Simulation summary

BaAgGaGe2 (I-4m2)
functional: DFT-LDA
energy of formation: -0.45 eV per atom

Lu₂MgO₆Ti (R-3, No. 148)
functional: HISS
theoretical smallest direct gap: 5.969 eV
hole mass (harmonic mean over directions): 0.930 m_e

Br₆Li₃Lu (C2, No. 5), neutral Li vacancy (VLi) (site 3 of 3), 30-atom simulation cell, with respect to the elemental phases
functional: GGA-PBEsol
defect formation energy: 4.05 eV

O₆ScSr₂Ta (C2/m, No. 12), Re replacing Ta (ReTa), 1 out of 4
functional: mTASK
net spin moment of the cell: 2 μB
largest spin moment on one atom: 1.738 μB

CuNbRu₂ (P4/mmm, No. 123), neutral antisite Ru on the Cu sublattice (RuCu), 32-atom simulation cell, with respect to the elemental phases
functional: GGA-PBEsol
defect formation energy: -0.32 eV

Ga3AlN4 (R3m)
functional: TASK
theoretical widest gap near the Fermi level: 3.273 eV
theoretical gap between filled and empty levels: 3.273 eV
measured: Al0.25Ga0.75N (alloy, amorphous): optical gap = 4.1 eV (film, from transmission cutoff near 300 nm, UV-visible transmission)

famatinite (Cu₃S₄Sb), Co replacing Sb (CoSb), 1 out of 4
functional: PET-OMat-S (machine-learned potential)
substitution energy: 0.01 eV

N₅Nb₄ (I4/m, No. 87), (100) slab, slab thickness = 10.2 Å
functional: r²SCAN
mean distance to the nearest neighbour: 2.037 Å
distance between the film's outermost nuclei: 9.770 Å
shortest distance between two atoms: 1.874 Å

Ag₂BaHfSe₄ (I222, No. 23), (010) slab, slab thickness = 11.4 Å
functional: HSE
ionization potential: 6.13 eV

Br₆K₂V (Fm-3m, No. 225), neutral K vacancy (Vac(K)), cell size N_atoms = 36
functional: GGA-PBEsol
density of states within about 0.4 eV of the Fermi level: 0.456 states/eV per atom
spin polarisation near the Fermi level: 88.94 %
net spin moment of the cell: 3 μB
largest spin moment on one atom: 0.853 μB

In2Ga2ZnCuO8 (Pm)
functional: SCAN
largest spin moment on one atom: 0.713 μB

Cd₂Se₃Zn (P3m1, No. 156), (11-20) slab, slab thickness = 6.3 Å
functional: HISS
ionization potential: 6.51 eV

MgO₆Sc₂Sn, (10-10)-oriented slab, ~9 Å thick, indexed on the ordered crystal's axes, outermost Sc replaced by Al
functional: HSE
theoretical smallest direct gap: 2.065 eV

CoNiCuAl2 (P3m1), (11-20) surface, 5.9 Å film
functional: mBEEF
work function: 4.72 eV

Al₄InN₅ (I-4, No. 82), (100) slab, slab thickness = 7.1 Å
functional: DFT-LDA
electron affinity: 5.50 eV

A15 AuTa₃, Fe replacing Ta (FeTa), 1 out of 24
functional: r²SCAN
lattice constant a: 5.194 Å
mean distance from the doped site to its 14 nearest neighbours: 2.994 Å
change in volume per atom: -0.930 %

InGa2Al2N5 (I4mm), (110) surface, 4.3 Å film
functional: HSE
electron affinity: 3.12 eV

Mn₂Ni₃Pt (P2/m, No. 10)
functional: r²SCAN
density of states within about 0.4 eV of the Fermi level: 0.702 states/eV per atom
spin polarisation near the Fermi level: -14.91 %
largest spin moment on one atom: 3.776 μB

ilmenite-type LiNbO₃ (R-3, No. 148), Al replacing Li (AlLi), 1 out of 8
functional: GGA-PBEsol
theoretical widest gap near the Fermi level: 3.531 eV
theoretical gap between filled and empty levels: 0.000 eV
measured: undoped LiNbO3 (R3c): optical gap = 3.85 eV (single crystal, congruent composition, absorption edge at 322 nm)

AlIn₆Mg₅ (Immm, No. 71), (001) slab, slab thickness = 20.4 Å
functional: r²SCAN
theoretical band gap: 0.00 eV

AgCaInY (F-43m, No. 216), Pb replacing In (PbIn), 1 out of 8
functional: GGA-PBEsol
substitution energy: -0.32 eV

Pd₂Si₂Zr (Cmc2₁, No. 36), (010) slab, slab thickness = 22.4 Å
functional: HSE
density of states within about 0.2 eV of the Fermi level: 0.323 states/eV per atom

Sr2ZnPAs (Cmc21), (110) surface, 8.2 Å film
functional: GGA-PBEsol
surface energy: 0.93 J/m²

Ir₄SSb₄Se₃ (R3, No. 146)
functional: r²SCAN
energy of mixing from IrSbSe and IrSbS in the P213 structure: 8.343 meV/atom

BeHSbSr (P3m1, No. 156)
functional: PET-OMat-S (machine-learned potential)
bulk modulus: 50 GPa

Se₅Y₆Zn (C2/m, No. 12), (010) slab, slab thickness = 6.1 Å
functional: HSE
remark: doubtful: it includes the strain energy of another functional's geometry
surface energy: 0.92 J/m²

C₂HfN₂Ti₃ (R3m, No. 160), (11-20) slab, slab thickness = 7.7 Å
functional: TM
density of states within about 0.2 eV of the Fermi level: 0.347 states/eV per atom

Li₆O₆U (R-3m, No. 166), (10-11) slab, slab thickness = 15.5 Å
functional: HSE
electron affinity: 1.59 eV

BRh₆Sc₂ (Fm-3m, No. 225), neutral Rh vacancy (VRh), cell size N_atoms = 36
functional: r²SCAN
mean outward shift of the defect site's first shell of neighbours: -0.246 Å
largest shift of a host atom: 0.246 Å

Cs2InBiI6 (R-3)
functional: r²SCAN
energy of formation: -1.21 eV per atom

NbOsSb (F-43m, No. 216), neutral Os vacancy (VOs), cell size N_atoms = 24
functional: r²SCAN
remark: doubtful: the moment doesn't fit the electron count, so bands are partly filled on this k-mesh
net spin moment of the cell: 0.892 μB
largest spin moment on one atom: 0.186 μB

Cu₂O₄ScY (P-3m1, No. 164)
functional: GGA-PBEsol
lowest optical phonon at the zone centre (negative if imaginary): 42.48 cm⁻¹